DFT results

We ran DFT-r2SCAN on VP4 on β-Ga2O3(100) and found that its interfacial energy σ is 1.51 J m⁻².
We ran r2SCAN+rVV10 on the Mo$_{3}$B$_{2}$(110)/BaCu$_{2}$Se$_{2}$(001) interface (remark: this method failed a lab check: work of separation) and found that its work of separation (WoS) is 2.88 J m⁻².
When the V(110)/TiSi-terminated Mn5Si3-type Ti$_{5}$Si$_{3}$(0001) interface is calculated with r2SCAN+rVV10, the interfacial cleavage energy is 4.44 J m⁻², the interfacial work of adhesion (bounded above by 2γ of the metal) is 4.44 J m⁻², the equilibrium wetting angle θ$_{eq}$ is 59 degrees and the film–substrate separation is 1.84 angstrom.
When the Nb$_{5}$Se$_{4}$(100)/CuInS$_{2}$(101) interface is calculated with r2SCAN+rVV10, the shortest nearest-neighbor distance across the interface is 2.49 angstrom and the interface dipole potential step ΔV is -1.27 eV.
We ran r2SCAN+rVV10 on Pnma NiGe(101) on Cmcm ScSi(111) and found that its work of separation (WoS) is 2.84 J m⁻², its shortest nearest-neighbor distance across the interface is 2.19 angstrom and its contact potential V$_{c}$ is 0.56 eV.
When the K$_{2}$Te(111)/PbS(100) heterojunction is calculated with r2SCAN+rVV10 with HSE06 band edges, the hole barrier from K$_{2}$Te into PbS is -0.79 eV.
We ran r2SCAN+rVV10 on I4/mmm Ca4As2O(001) on P21/c Ba3P14(010) and found that its work of separation (WoS) is 0.42 J m⁻², its shortest nearest-neighbor distance across the interface is 2.31 angstrom and its interface dipole potential step ΔV is -1.25 eV.
We ran r2SCAN+rVV10 on the La$_{2}$SiO$_{5}$(010)/IrO$_{2}$(110) interface (remark: an idealized interface; this method failed its lab check) and found that its frozen-ion A/C of the interface is 2.3 m²/F and its clamped-ion EOT penalty is 0.8 angstrom.
When a WTeSe/PdS$_{2}$ van der Waals heterostructure is calculated with r2SCAN+rVV10, the binding energy E$_{b}$ is 16.71 meV Å⁻², the interfacial distance is 3.308 angstrom and the potential step due to the interface dipole is -0.004 eV.
We ran r2SCAN+rVV10 on the Sb$_{2}$Te$_{3}$(0001)/SrBr$_{2}$(110) interface and found that its work of separation (WoS) is 0.23 J m⁻², its shortest nearest-neighbor distance across the interface is 3.50 angstrom and its interface dipole potential step ΔV is -0.24 eV.
When the Ir(111)/rock salt-type CaO(001) interface is calculated with r2SCAN+rVV10, the film–substrate separation is 2.45 angstrom.
We ran r2SCAN+rVV10 with HSE06 band edges on P63/mmc C(0001) on P213 RuSi(110) (remark: this method failed a lab check: a barrier's change between two metals on one substrate) and found that its n-type Schottky barrier is 0.45 eV and its p-type Schottky barrier is 0.25 eV.
We ran DFT-HSE06 on In in place of Ga at the interface of Pt(311) on GaN(10-10) (2.02×10¹⁴ per cm²) (remark: an idealized interface; the same calculation in r2SCAN failed its lab check on Si and Ge) and found that its n-type SBH is 2.08 eV and its Φ$_{Bp}$ is 1.11 eV.
We ran DFT-HSE06 on Sb in place of Ge at the interface of NiGe(010) on Ge(001) (1.55×10¹⁴ per cm²) (remark: the reference site may not be converged; a lone dopant may differ; an idealized interface; the same calculation in r2SCAN failed its lab check) and found that its E$_{seg}$ (from bulk Ge) is -0.99 eV, its interface segregation energy with respect to a bulk-like site in NiGe is -0.40 eV and its solute partitioning energy from germanium into NiGe is -0.58 eV.
When RuAl(110) on Ti-ended Ti5Si3(0001) (Mn5Si3 structure) is calculated with r2SCAN+rVV10 (remark: this method failed its lab check), the interfacial cleavage energy is 3.75 J m⁻², the interfacial work of adhesion (bounded above by 2γ of the metal) is 3.75 J m⁻² and the equilibrium wetting angle θ$_{eq}$ is 67 degrees.
We ran r2SCAN+rVV10 on the TlI(001)/P(010) interface and found that its work of separation (WoS) is 0.31 J m⁻², its shortest nearest-neighbor distance across the interface is 3.52 angstrom and its interface dipole potential step ΔV is 0.03 eV.
When the Nb$_{2}$Se$_{9}$(001)/MgGeAs$_{2}$(001) interface is calculated with r2SCAN+rVV10, the work of separation (WoS) is 1.14 J m⁻², the shortest nearest-neighbor distance across the interface is 2.36 angstrom and the interface dipole potential step ΔV is 0.73 eV.
When the W(111)/1L ZrS$_{2}$ junction is calculated with r2SCAN+rVV10 (remark: the sheet didn't stay whole), the rigid work of separation is 2.585 J m⁻², the vertical separation d$_{z}$ at the interface is 1.627 angstrom, the WF of the contact is 4.202 eV and the shift of the vacuum level caused by the 2D overlayer is 0.991 eV.
When the RuGe(110)/AlAs(110) interface is calculated with r2SCAN+rVV10, the work of separation (WoS) is 1.68 J m⁻², the shortest nearest-neighbor distance across the interface is 2.32 angstrom and the interface dipole potential step ΔV is 0.48 eV.
We ran r2SCAN+rVV10 on the TaN(10-10) (P-62m)/AuSn$_{4}$(001) interface and found that its work of separation (WoS) is 2.36 J m⁻², its shortest nearest-neighbor distance across the interface is 2.32 angstrom and its contact potential V$_{c}$ is 0.42 eV.
We ran DFT-r2SCAN on MoSi2 on O-terminated diamond(111) and found that its interfacial energy σ is -4.31 J m⁻².
We ran r2SCAN+rVV10 on the AgInS$_{2}$(110)/ZnSnP$_{2}$(110) interface and found that its interfacial separation energy per unit area is 1.53 J m⁻², its distance between the closest film and substrate atoms is 2.40 angstrom and its interfacial dipole shift is 0.24 eV.
We ran HSE06 with r2SCAN's spin-orbit shift on a TiNBr/MoSeS van der Waals heterostructure and found that its calculated bandgap of MoSeS is 1.938 eV and its calculated bandgap of TiNBr is 1.597 eV.
We ran r2SCAN+rVV10 on the NiAl(110)/CrB-type VB(111) interface and found that its interfacial cleavage energy is 4.06 J m⁻², its interfacial work of adhesion (bounded above by 2γ of the metal) is 4.00 J m⁻², its equilibrium wetting angle θ$_{eq}$ is 0 degrees and its film–substrate separation is 1.77 angstrom.